Mn2NiGe in F-43m, No. 216 was studied in DFT-r2SCAN, where its Ge 4p orbital occupancy per atom equals 3.5 and its germanium 4p band centre (filled states only, Fermi level at zero) equals -4.41 eV.